Simulation summary

VMo (Fd-3m) / r²SCAN / energy of formation -0.1 eV per atom
Ti11Ni9Pt4 (C2/c) / r²SCAN / energy of formation -0.6 eV per atom
Sb2TeSe2 (R-3m) / vdW-DF-cx / energy of formation -0.2 eV per atom
CaCu3Os4O12 (Im-3) / r2SCAN+U / energy of formation -1.2 eV per atom
AlGe3N5 (Cc) / r²SCAN / energy of formation -0.3 eV per atom
NaBa2Cu2O5 (Immm) / r2SCAN+U / energy of formation -1.7 eV per atom
VTlH (P-1) / r²SCAN / energy of formation -0.1 eV per atom
Y2PtP2S (R-3m) / r2SCAN+rVV10 / energy of formation -1.5 eV per atom
AuIrO4 (P21/c) / r2SCAN+rVV10 / energy of formation -0.5 eV per atom
HoMn12 (I-4m2) / r²SCAN / energy of formation 0.0 eV per atom
Cu2NbO4F (Pma2) / r²SCAN / energy of formation -1.9 eV per atom
Ba2NiThO6 (C2/m) / r²SCAN / energy of formation -2.8 eV per atom
Bi3O2SeSCl (I4mm) / r2SCAN+rVV10 / energy of formation -1.0 eV per atom
LaCr2Th2N6 (I4/mmm) / PBEsol / energy of formation -1.3 eV per atom
VMnB (Cmcm) / r²SCAN / energy of formation -0.5 eV per atom
MgGe2O5 (P-1), non-spin-polarized / r2SCAN+U / energy of formation -2.2 eV per atom